SnAu2SrGe in P4/nmm was studied in r²SCAN, where its elastic tensor component C11 equals 108 GPa, its elastic tensor component C12 equals 44.3 GPa, its elastic tensor component C13 equals 64.3 GPa, its elastic tensor component C33 equals 117 GPa, its elastic tensor component C44 equals 25.2 GPa and its elastic tensor component C66 equals 22.6 GPa.